First-principles data

Within DFT-r2SCAN, B3O2F5 (P2_1/c) (remark: without LO-TO splitting) is found to have a highest zone-center phonon frequency of 1480 cm⁻¹.